Calculated properties

[BEEF-vdW on rescaled rev-vdW-DF2 geometries] interstitial O atom beneath the ZrSi2(021) surface with Si termination, axes c < a < b, the most weakly bound atom of an adsorbed layer of 4.9 O atoms/nm² (3 per cell), with the others left on the surface, most stable site up to 2.58 Å deep (remark: the same calculation in rev-vdW-DF2 missed its lab check on pure metals): energy relative to adsorbed O = 1.17 eV
[r2SCAN+rVV10 on rescaled rev-vdW-DF2 geometries] subsurface O_i beneath Co/Si-terminated CoSi(100), the most weakly bound atom of an adsorbed layer of 5.1 O atoms/nm² (4 per cell), with the others left on the surface, most stable site 2.15 to 4.3 Å deep (remark: the same calculation in rev-vdW-DF2 missed its lab check on pure metals; the slab may have a lower magnetic state): energy relative to adsorbed O = 3.16 eV